{"compound": "Ho2UN4", "space_group": "Pbam, No. 55", "method": "DFT-r2SCAN", "electron mass parallel to the c-axis [m_e]": 2.3, "electron effective mass along a [m_e]": 2.5, "me* along b [m_e]": 9.3}